Calculated properties

crystal & system & theory & nearest-neighbour Pt–N distance, charge state +2 [Å] & nearest-neighbour Pt–N distance, charge state +1 [Å] \\
\hline
w-indium nitride & Pt at an interstitial site & DD-RSH-CAM & 1.84 & 1.93 \\